Q: What does r2SCAN+rVV10 give for a full inhibitor layer of butylamine (bound by BuNH2 + OH* → C4H10N* + H2O) on a-Al2O3 (7.2 OH/nm²) (1.11 nm² cell, 3.6 molecules per nm²) (remark: one patch of a glass that a learned potential made; some protons have moved; the full layer is unfavourable at 200 °C and 100 Pa; the slab has a lower form)?
A: The maximum gap diameter in the layer after loss of its most weakly bound molecule is 3.9 Å, the projected vdW area of the molecules per unit surface area, overlaps counted once is 0.91, the widest opening diameter is 1.8 Å and the average height of each molecule's highest atom above the surface is 3.6 Å.

Q: What does r2SCAN meta-GGA give for Al [Fm-3m] (under a constant hydrostatic pressure of 8 GPa, in tension along [100], other stresses relaxed, stress and strain counted from the hydrostatic state) (remark: past the first instability in r2SCAN)?
A: The volume strain ε_V in tension at ε = 32.5% is 19.8 %, the volume strain ε_V in tension at ε = 35% is 21.6 %, the volume strain ε_V in tension at ε = 37.5% is 23.4 %, the volume strain ε_V in tension at ε = 40% is 25.3 % and the volume strain ε_V in tension at ε = 42.5% is 27.1 %.

Task: estimate the harmonic transition-state theory on optB88-vdW//rev-vdW-DF2 result for the reaction HF* + O* → OH* + F* on Ir(211) (remark: the same calculation in rev-vdW-DF2 missed its lab check on barriers).
Answer: 200 °C forward rate constant per site at unit coverages, log10(k/s⁻¹) 11.1, 300 °C forward rate constant per site at unit coverages, log10(k/s⁻¹) 11.1, 400 °C forward rate constant per site at unit coverages, log10(k/s⁻¹) 11.0 and log10 of the reverse rate coefficient in s⁻¹ per surface site at 300 °C, for unit coverages of the reacting species 7.6

Q: What does PBEsol ΔSCF on r2SCAN+rVV10 geometries give for a surface Rh atom (bonded to 9 Rh, and to S of the adsorbate; 0.1 Å above the adsorbate-free surface's top heavy atom) beside intact adsorbed COS on adsorbate-free Rh (111) facet (coverage 1.01 per nm²) (remark: its lab check passed, but had no case like this; at best metastable, as a reacted form is lower)?
A: The binding energy E_b of the rhodium 3d5/2 level with respect to the Fermi energy after calibration to one experimental line is 307.02 eV and the Rh 3d5/2 binding energy shift relative to the substrate peak is -0.20 eV.

Task: estimate the r2SCAN-D4/SMD//B3LYP-D4 with 12 explicit outer waters result for the reaction [Sb(C2O4)(OH)(H2O)](aq) ⇌ [Sb(C2O4)(OH)2]⁻(aq) + H⁺(aq) (ligand, in any protonation state: oxalate) (remark: the same calculation in ωB97M-V/SMD missed its lab check; the method's mean absolute error on like measurements is 2.6 log units).
Answer: −log₁₀ K_a (T = 25 °C) 1.9

Q: What does r2SCAN+rVV10 give for a shorted capacitor of polar (Pca21) Hf0.5Zr0.5O2 (001) between TiN(110) electrodes (8 cation planes thick, ordered alloy, rock-salt TiN strained to fit the film, abrupt single-domain model, polarization counted from cubic fluorite, at the interface that the polarization points toward) (remark: not checked against measurements; the film reconstructed here)?
A: The interfacial Hf–Ti contact density (Hf in the film, Ti in the electrode) is 13.9 per nm², the d_min(Hf_film–Ti_electrode) is 2.94 Å and the average length of interfacial contacts between Hf atoms of the film and Ti atoms of the electrode is 3.24 Å.

Task: estimate the r2SCAN+rVV10//rev-vdW-DF2 result for the reaction W(C6H6)2(g) + 5 SiH2I2(g) → WSi2(s) + 3 SiI2(g) + 6 C2H2(g) + 3 H2(g) + 4 HI(g) (remark: this method missed its lab check, putting depositions too far uphill).
Answer: ZPE-uncorrected reaction energy (electronic energies only) 18.53 eV, reaction free energy at 200 °C with each gas at 1 bar 10.41 eV, reaction free energy at 300 °C with each gas at 1 bar 8.91 eV and reaction free energy at 400 °C with each gas at 1 bar 7.39 eV

Q: What does transition-state theory on HSE06-D3(BJ)//r2SCAN+rVV10 give for the reaction BH2* → BH* + H* (decomposition of an adsorbed fragment; the group's H moves to a surface Ge atom that is three or more bonds from its site, and its B atom bonds to a surface Ge atom that is two bonds from its site) at the two atoms of one dimer (Ge-BH2 and Ge-H) on otherwise clean 2×1-reconstructed Ge(001) under an in-plane strain of −1.5% (2.48 nm² cell) (remark: r2SCAN+rVV10 missed its lab check on barriers; a state with two lone dangling bonds may have a lower, spin-polarized form; the surface rearranged as it relaxed)?
A: The log10 of k in 1/s for the activated step at a temperature of 300 °C is -4.2, the log10 of k in 1/s for the activated step at a temperature of 400 °C is -1.6 and the log10 of k in 1/s for the activated step at a temperature of 500 °C is 0.4.

Task: estimate the HSE06 on r2SCAN geometries result for an O atom (bonded to 1 In, 1 Ga and 1 Zn; 3.73 Å from the defect) at an O vacancy (charge +2; the missing O was bonded to 1 Ga and 2 Zn; nearest metals Zn at 2.0 Å, Zn at 2.0 Å, Ga at 2.6 Å, Ga at 2.9 Å and In at 3.7 Å) in InGaZnO4 with an amorphous structure (remark: such values missed their lab check; a learned potential made the glass; includes a lasting rearrangement of the glass).
Answer: C_Q(¹⁷O) 5.26 MHz

Q: What does RPBE on rescaled rev-vdW-DF2 geometries give for Zn substituting for one W atom at a depth of 4.6 Å in W(100) (remark: the same calculation in rev-vdW-DF2 missed its lab check on pure metals)?
A: The Zn_W defect formation energy with chemical potentials from solid Zn and solid W is 1.45 eV.

Q: What does scalar-relativistic PBE0 give for the isolated neutral Ru–Pt diatomic system (lowest electronic state found, head-on collision, by centre-of-mass energy) (remark: not checked against measurements; lacks spin-orbit coupling, which matters here)?
A: The distance of closest approach r_0 at E = 1 eV is 1.828 Å, the distance of closest approach r_0 at E = 3 eV is 1.760 Å, the distance of closest approach r_0 at E = 10 eV is 1.614 Å, the distance of closest approach r_0 at E = 30 eV is 1.422 Å and the distance of closest approach r_0 at E = 100 eV is 1.183 Å.

Task: estimate the vdW-DF2 result for AlCl3 on the bare NiAl(110) surface (coverage 1.08 per nm², intact).
Answer: shortest bond length between an Al atom of the adsorbate and an Ni atom of the surface 2.40 Å

Q: What does ωB97X-D3(BJ) give for the gas-phase reaction Si(CH3)2(N(CH3)2)2 + HOSiH2OSiH2OH → Si(CH3)2(N(CH3)2)(OSiH2OSiH2OH) + HN(CH3)2 (path: proton relay through the neighboring OH; second reactant: a molecular model of a pair of neighbouring silanols; surface modeled: silica)?
A: The entropy of activation at 298 K and 1 bar (singlet pathway, from separated reactants) is -273.7 J/(mol K) and the zero-point energy correction to the activation enthalpy from separated reactants (singlet pathway) is 14.6 kJ/mol.

Q: What does scalar-relativistic ωB97M-V give for the isolated neutral Sn–Cs diatomic system (lowest electronic state found, classical scattering by the repulsive part of the potential, by centre-of-mass energy) (remark: not checked against measurements)?
A: The transport cross section at 100 eV is 6.14 Å², the transport cross section at 300 eV is 3.81 Å², the transport cross section at 1000 eV is 2.14 Å² and the transport cross section at 3000 eV is 1.14 Å².

Q: What does r2SCAN on r2SCAN+rVV10 geometries give for a C atom (in C7H20NSi, which has no bond to the surface; bonded to 3 H and C; one of 2 alike) of reacted SiMe3(NEt2) (turned into C7H20NSi (with H from the slab, with no bond to the surface)) on a-SiO2 (4.1 OH/nm²) (coverage 0.69 per nm²) (remark: one small patch, and a learned potential made the glass; the surface is metastable, as it has a lower form; other products may be lower)?
A: The ground-state Bader charge of C is 0.00 e, the atoms-in-molecules (AIM) charge on C with the core vacancy present and its charge counted is -1.09 e, the number of electrons gained by the adsorbate on core-hole formation from Bader analysis, which overestimates the charge transfer is 0.05 and the spread of the C 1s initial-state shifts across like atoms (highest minus lowest) is 0.34 eV.

Task: estimate the HSE06 on r2SCAN geometries result for an O atom (bonded to 1 In and 3 Zn; to 1 In, 1 Ga and 2 Zn without the defect; 2.35 Å from the defect) at an O vacancy (charge +2; the missing O was bonded to 1 In, 1 Ga and 2 Zn; nearest metals Zn at 1.8 Å, In at 2.3 Å, Zn at 2.5 Å, Zn at 3.0 Å and Ga at 3.1 Å) in amorphous In-Ga-Zn oxide (In:Ga:Zn = 1:1:2) (remark: such values missed their lab check; a learned potential made the glass; includes a lasting rearrangement of the glass).
Answer: C_Q(¹⁷O) -2.88 MHz

Q: What does PBE0-D3(BJ)//ωB97X-D3(BJ) give for the gas-phase dissociative ionization e⁻ + n-C4F9 → 1-C4F8 + F⁺ + 2 e⁻ (parent molecule: nonafluorobutyl radical) (remark: not checked against measurements)?
A: The thermochemical reaction threshold ΔE(0 K) is 19.90 eV.

Q: What does DFT-LDA give for polar orthorhombic (Pca21) HfO2 with Sc on 12.5% of the cation sites and Ta on 12.5% of the cation sites (stress-free, one quasi-random Hf24Sc4Ta4O64 cell, uniform polarization reversal with oxygen crossing the cation planes, through Pbcm) (remark: not checked against measurements)?
A: The energy barrier to polarisation reversal, ΔE_b is 153.9 meV per formula unit, the energy of the polarization-reversed state with respect to the starting state, for a fixed dopant arrangement is 0.6 meV per formula unit and the c-axis spontaneous polarization, half the polarization change on switching is 67.6 μC/cm².

Task: estimate the DD-PBE0 on HSE06 geometries result for a silicon interstitial in 3C-CSi [F-43m] (3C polytype, charge +1, spin 1/2, about Cs symmetry, nucleus: Si with 4 C at 1.85 to 1.97 Å and 1 Si at 2.48 Å, 2.48 Å from the atom with the most spin, mean of 2 alike) (remark: this charge is never the stable one; the state is in doubt; the isotropic part lacks core polarization).
Answer: Si-29 contact hyperfine constant -28.7 MHz and anisotropic ²⁹Si hyperfine constant b (A∥ = a + 2b) 0.30 MHz

Task: estimate the RPBE//rev-vdW-DF2 result for scission of surface-bound Al(C2H5)2I into surface-bound Al(C2H5)I and C2H5 on the Al/Sc termination of Al3Sc(111) (remark: an adsorbate has partly split).
Answer: barrier height from the adsorbed reactant to the transition state 0.73 eV

Task: estimate the ωB97M-V//ωB97X-D3(BJ) result for anion dissociation (TaO2I⁻ → TaOI⁻ + O, gas phase) (remark: not checked against measurements).
Answer: ΔE_diss(0 K) 7.76 eV

Task: estimate the B2GP-PLYP-D3(BJ)//ωB97X-D3(BJ) result for gas-phase ion-pair production with cation rearrangement (e⁻ + MoH2Cl4 → MoHCl4⁺ + H⁻ + e⁻) (remark: not checked against measurements; the neutral has a lower form).
Answer: thermochemical reaction threshold ΔE(0 K) 9.24 eV

Q: What does PBE0-D3(BJ)//ωB97X-D3(BJ) give for the gas-phase dissociative electron attachment e⁻ + ReO3Me → ReO3⁻ + CH3 (remark: not checked against measurements)?
A: The thermochemical reaction threshold ΔE(0 K) is 0.09 eV.

Task: estimate the r2SCAN+rVV10 result for a C atom (bonded to O and Co, and to 2 Ru and Al of the surface; one of 3 alike) of intact adsorbed dicobalt hexacarbonyl tert-butylacetylene on clean RuAl(110) slab (coverage 1.00 per nm²) (remark: at best metastable, as a reacted form is lower).
Answer: C-O bond distance 1.24 Å, C-Co bond distance 1.99 Å, minimum adsorbate–substrate bond length d(C–Ru) 2.06 Å, longest C–Ru bond length to the surface 2.20 Å, adsorbate–substrate bond distance d(C–Al) 2.22 Å and Δz above the uppermost heavy atom of the adsorbate-free surface 1.5 Å

Q: What does transition-state theory on rev-vdW-DF2//r2SCAN+rVV10 (no better than guessing on published processes) give for the initial uptake of tricarbonyl(trimethylenemethane)ruthenium after the inhibitor 2,2,6,6-tetramethyl-3,5-heptanedione (enol) (100 Pa; a layer with a one-molecule gap in each cell wherever it stays) on bare Ru(0001) versus methylated amorphous SiO2 (a model of SiOCH), with 2.8 Si-CH3 and 1.4 OH per nm² (precursor at 10 Pa) (remark: this method missed its lab check on sticking probabilities; first steps on ideal surfaces, not a film's selectivity; one patch of a glass that a learned potential made; the limits are for a further step that takes 1 s or no time; the slab may have a lower form; this approach missed its lab check on selectivity; uptake on Ru(0001) is rough; uptake on SiOCH may be too low)?
A: The lower bound on log10 of the ratio of uptake rates, Ru(0001) to SiOCH, at 250 °C is 9.9, the lower bound on log10 of the ratio of uptake rates, Ru(0001) to SiOCH, at 350 °C is 9.0, the upper limit of log10(R_Ru(0001)/R_SiOCH) for uptake at 250 °C is 12.3 and the upper limit of log10(R_Ru(0001)/R_SiOCH) for uptake at 350 °C is 13.1.

Task: estimate the HSE06 + Boltzmann transport with a constant mean free path result for Ge2Pt [Pnnm] (r2SCAN structure, axes c < a < b) (remark: the same calculation in r2SCAN missed its lab check).
Answer: 295 K ordinary Hall coeff. (low field, B along a, − for electrons, + for holes) 8.48 ×10⁻¹⁰ m³/C, initial slope dρ_H/dB of the ordinary Hall resistivity for B ∥ b at 295 K (negative if electron-like) 2.71 ×10⁻¹⁰ m³/C, low-field ordinary R_H (295 K, H ∥ c) 4.50 ×10⁻¹⁰ m³/C and ordinary ⟨R_H⟩ (295 K, B → 0, orientation average) 5.23 ×10⁻¹⁰ m³/C

Q: What does r2SCAN+rVV10 give for the reaction RuO4 → RuO3* + O* at a full inhibitor layer of (dimethylamino)dimethyl(octyl)silane (bound by SiMe2(nOct)(NMe2) → SiC12H28N* + ½ H2; 1.3 per nm²) on bare (111) face of copper (1.48 nm² cell)?
A: The Bader charge of the reacting Ru atom at the transition state is 1.54 e and the Bader charge of the reacting O atom at the transition state is -1.04 e.

Q: What does PBEsol on HSE06 geometries give for oxygen on the nitrogen site neighboring carbon on the silicon site in β-N4Si3 (charge -2, spin 1/2, on the N site with 3 Si at a mean 1.74 Å, about C1 symmetry, nucleus: Si with 4 N at 1.74 to 1.76 Å, 2.92 Å from the atom with the most spin)?
A: The local spin population from Voronoi analysis is 0.022 electrons.

Q: What does HSE06 hybrid DFT give for Sb on Zn's site in wurtzite ZnO [P63mc] (charge +2, spin 1/2, about C3v symmetry, nucleus: O with 1 Sb at 1.99 Å and 3 Zn at 2.08 to 2.10 Å, 1.99 Å from the atom with the most spin, mean of 3 alike) (remark: this charge is never the stable one)?
A: The p-projected spin magnetization within the atom's PAW sphere is 0.118 electrons.

Task: estimate the transition-state theory on optB88-vdW//r2SCAN+rVV10 result for the reaction Ru(tmm)(CO)3 → Ru(tmm)(CO)2* + CO* (Ru(tmm)(CO)3 = tricarbonyl(trimethylenemethane)ruthenium) at a full inhibitor layer of butanethiol (bound by BuSH → C4H9S* + ½ H2; 5.9 per nm²) on bare Mo(110) (1.54 nm² cell, gas at 10 Pa) (remark: not checked against measurements; from a constrained structure, not a true saddle; the final products' energy is unknown; the inhibitors move aside, over an unknown barrier; with estimated vibrations).
Answer: log10 of the net rate per site in s⁻¹ at 150 °C, ignoring competing reactions -42.1, log10 of the net rate per site in s⁻¹ at 250 °C, ignoring competing reactions -34.6 and log10 of the net rate per site in s⁻¹ at 350 °C, ignoring competing reactions -29.5

Q: What does r2SCAN+rVV10 give for NMe3 adsorbed on hydroxylated monoclinic HfO2(-111), with 2.3 terminal OH and 2.3 bridging OH per nm² (coverage 0.76 per nm², intact)?
A: The shortest bond length between an N atom of the adsorbate and an Hf atom of the surface is 2.50 Å and the largest adsorption-induced change in C-N bond length is 0.028 Å.

Q: What does HSE06 hybrid DFT give for Cl substituting for O in free-standing monolayer BiOCl (remark: the same atoms are lower as another defect; such sites, shapes and spins missed their lab check)?
A: The total spin magnetization for charge state +1 is 0.0 μB, the total spin magnetization for charge state 0 is 1 μB and the total spin magnetization for charge state -1 is 0.0 μB.